Calculated properties

Compound & System & Method & Remark & log10 of the Mo(110)/Si₃N₄ uptake rate ratio at 150 °C & log10 of the Mo(110)/Si₃N₄ uptake rate ratio at 250 °C & log10 of the Mo(110)/Si₃N₄ uptake rate ratio at 350 °C \\
\hline
bare Mo(110) against amorphous Si₃N₄ having 4.3 NH₂ and 4.3 NH sites per nm² & initial uptake of Mo(CO)6 after the inhibitor C6H6 (100 Pa; a layer with a one-molecule gap in each cell wherever it stays), precursor at 10 Pa & transition-state theory on rev-vdW-DF2//r2SCAN+rVV10 (no better than guessing on published processes) & this method missed its lab check on sticking probabilities; first steps on ideal surfaces, not a film's selectivity; one patch of a glass that a learned potential made; the slab has a lower form; this approach missed its lab check on selectivity; uptake on Mo(110) may be too high & 13.2 & 11.5 & 10.3 \\